DFT results

We ran HISS+SOC on barium zinc oxysulfide (P3m1) (remark: without LO-TO splitting) and found that its top optical phonon is 559 cm-1.
When AlGa3P3N (Pmm2) is calculated with HSE06 hybrid DFT, the volume is 17.5 Å³/atom.